DFT results

Within DFT-HSE06, a neutral C interstitial in BaFeAl3 (space group Pm-3m) (35-atom cell) is found to have an electronic density of states near the Fermi level (within about 0.4 eV) of 0.261 states/eV per atom.
A C_i⁰ center in trigonal ScMnGe (space group P31m) (27-atom simulation cell) was studied in DFT-HSE06, where its electronic density of states near the Fermi level (within about 0.4 eV) equals 0.348 states/eV per atom, its spin polarisation in the vicinity of the Fermi level equals -47.78 %, its total magnetic moment per cell equals 34.51 μ_B and its largest single-site spin moment (m_max) equals 4.104 μ_B.
monoclinic Ge6Si5C (space group Cm) was studied in DFT-r2SCAN, where its electronic density of states near the Fermi level (within about 0.4 eV) equals 0.068 states/eV per atom.
Within DFT-PBEsol, an Au_Co center in rhombohedral LaCo (space group R-3m) (on 1 of 14 sublattice sites) is found to have an electronic density of states near the Fermi level (within about 0.4 eV) of 1.463 states/eV per atom.
monoclinic SnGeSb3O10 (space group C2) was studied in DFT-PBEsol (remark: doubtful: the average over energy may be far from the value at the Fermi level itself, and can even change the other way), where its electronic density of states near the Fermi level (within about 0.4 eV) equals 0.175 states/eV per atom.
Within mBEEF, a neutral Mo vacancy in NbWMo2Si8 (space group I4/mmm) (24-atom cell) is found to have an electronic density of states near the Fermi level (within about 0.4 eV) of 0.268 states/eV per atom.
An In_Sn center in hexagonal Ni3Sn (on 1 of 6 sublattice sites) was studied in optB88-vdW (remark: doubtful: the average over energy may be far from the value at the Fermi level itself, and can even change the other way), where its electronic density of states near the Fermi level (within about 0.4 eV) equals 0.862 states/eV per atom.
Within DFT-r2SCAN, a neutral Ni vacancy in Ti2Pt2NiCuZn2 (space group P-4m2) (32-atom cell) is found to have an electronic density of states near the Fermi level (within about 0.4 eV) of 0.668 states/eV per atom.